Computed values

With HSE06, we obtain for VAlO4 (F-43m, #216) a theoretical smallest direct gap of 5.275 eV. Calculations on K5H4Cl (Immm, #71) with r²SCAN+D4 yield a theoretical smallest direct gap of 4.135 eV. Calculations on In2BNP2 (Cm) (-2.25% uniaxial strain along [001]) with HSE06 yield a theoretical smallest direct gap of 0.751 eV, an energy relative to the unstrained cell of 3.458 meV/atom and a uniaxial stress, positive in tension of -2.840 GPa. Calculations on Al5GaP6 (P-4m2, #115) with HSE06 yield a theoretical smallest direct gap of 2.290 eV.